formula & symmetry & case & functional & remark & result \\
\hline
Hf3SnO8 & R-3m & under 15 GPa & DFT (PBEsol) & doubtful: two programs disagree under PBEsol & mean electron mass 0.97 electron masses \\
InAl2 & I4/mmm & - & DFT (PBEsol) & without LO-TO splitting & top optical phonon 262 cm⁻¹ \\
Rb3MnO4 & I-42m & under 2 GPa & LAK & - & largest spin moment on one atom 1.719 μB \\
Au8Mg3 & C2/m & - & PET-OMat-S (machine-learned potential) & - & shear modulus (Hill average) 29.60 GPa; Young's modulus (Hill average) 81.31 GPa; Poisson's ratio (Hill average) 0.373; longitudinal speed of sound in a polycrystal 3.235 km/s; transverse speed of sound in a polycrystal 1.454 km/s; elastic Debye temperature 187.1 K \\
Mn2CrSiS6 & R3 & on the lattice of Mn2CrGeS6 & HISS & - & net moment 1.2 μB per atom \\
Ag3PTe2S2 & Pc & - & hybrid DFT (HSE06) & - & theoretical band gap 1.6 eV \\
CuO & P42/mmc & - & LAK & - & density of states within about 0.2 eV of the Fermi level 0.537 states/eV per atom; mean Fermi velocity 3.041 10⁵ m/s \\
VRuCoAg & Pmmm & - & DFT (r2SCAN) & doubtful & Poisson's ratio (Hill average) 0.288; longitudinal speed of sound in a polycrystal 5.389 km/s; transverse speed of sound in a polycrystal 2.939 km/s; elastic Debye temperature 406.5 K \\
PtCu2Al & P4/mmm & - & SCAN+rVV10 & - & density of states within about 0.2 eV of the Fermi level 0.373 states/eV per atom; mean Fermi velocity 6.738 10⁵ m/s \\
BaCa3S4 & Cmmm & Imma-ordered & PET-OMat-S (machine-learned potential) & - & energy relative to the Cmmm order 0.021 meV/atom \\
In3Al2P3As2 & R3m & ε_biax = -2.4% in the (0001) plane & DFT (r2SCAN) & doubtful & mean electron mass 0.11 electron masses \\
Pd3TiTeSe7 & Cm & - & HSE06+D3(BJ) & doubtful: it includes the strain energy of another functional's geometry & energy of formation -0.5 eV per atom \\